Formula & Space group & Case & Theory & Remark & Formation enthalpy [eV] \\
\hline
K2NaI3 & Immm & neutral sodium vacancy (V_{Na}), 30-atom cell, μ_i = μ_i(pure element) & r²SCAN & - & 4.09 \\
BaHfS3 & Cmcm & neutral Hf interstitial, 30-atom cell, from the pure elements & r²SCAN & - & 0.10 \\
Hf4SiN3 & P63/mmc & neutral C interstitial, 48-atom cell, from the pure elements & WC & doubtful: it includes the strain energy of another functional's geometry & 0.18 \\
NaGeP & R3m & neutral sodium interstitial (Na_{i}), 48-atom cell, μ_i = μ_i(pure element) & AM05 & doubtful: it includes the strain energy of another functional's geometry & 1.28 \\
In5As2Sb3 & Cm & neutral interstitial oxygen atom (O_{i}), 30-atom cell, μ_i = μ_i(pure element) & GGA-PBEsol & - & -0.97 \\
KNa2ScBr6 & R3 & neutral bromine vacancy (V_{Br}) (next to 1 Sc), 40-atom cell, μ_i = μ_i(pure element) & GGA-PBEsol & - & 3.57 \\
Y2Au4ZnGa3 & P-4m2 & neutral gallium vacancy (V_{Ga}) (5-fold site), 30-atom cell, μ_i = μ_i(pure element) & HSE & doubtful: it includes the strain energy of another functional's geometry & 1.13 \\
CrSi2 (chromium disilicide) & Fddd & neutral chromium on the silicon site (Cr_{Si}), 36-atom supercell, Si-rich conditions & LDA & doubtful: it includes the strain energy of another functional's geometry & 2.96 \\
Mg2Sc3Pd3 & P63/mcm & neutral palladium on the scandium site (Pd_{Sc}), 32-atom cell, μ_i = μ_i(pure element) & r²SCAN & - & 0.44 \\
Ti2Pt2Se5Te3 & P3m1 & neutral tellurium interstitial (Te_{i}), 36-atom cell, μ_i = μ_i(pure element) & PET-OMat-S (machine-learned potential) & doubtful: it includes the strain energy of another functional's geometry & 1.11 \\
Ba2GeNAs & P21/m & neutral barium vacancy (V_{Ba}) (3-fold site), 40-atom cell, μ_i = μ_i(pure element) & rev-vdW-DF2 & - & 3.78 \\
InSeS & P21/c & neutral interstitial oxygen atom (O_{i}), 24-atom cell, μ_i = μ_i(pure element) & SOGGA11 & doubtful: it includes the strain energy of another functional's geometry & 0.06 \\
Hf2MnIr & Fm-3m & neutral hafnium vacancy (V_{Hf}), 32-atom cell, μ_i = μ_i(pure element) & r2SCAN+rVV10 & doubtful: it includes the strain energy of another functional's geometry & 4.81 \\
CaYPt4Sn2 & P-6m2 & neutral tin vacancy (V_{Sn}), 32-atom cell, μ_i = μ_i(pure element) & GGA-PBEsol & - & 2.92 \\
Cs2CaCd2S4 & C2/m & neutral cadmium vacancy (V_{Cd}), 36-atom cell, μ_i = μ_i(pure element) & PET-OMat-S+D3(BJ) (machine-learned potential) & - & 3.18 \\
InGa5TeSe5 & - & neutral In-on-Ga antisite (site 1 of 5) in a sheet, 36-atom cell, from the pure elements & r²SCAN & - & 0.22 \\